Calculated properties

1. GeSi2 (P3m1), -3% uniaxial strain along [0001]: GGA-PBEsol volume 20.6 Å³/atom